First-principles data

compound & space group & case & functional & result \\
\hline
LuAsS2 & #8 & - & DFT (PBEsol) & mean electron effective mass 0.41 electron masses \\
TiMo2TaSi4 & Pmm2 & +3% uniaxial strain along [010] & LAK & density of states within about 0.2 eV of the Fermi level 0.406 states/eV per atom \\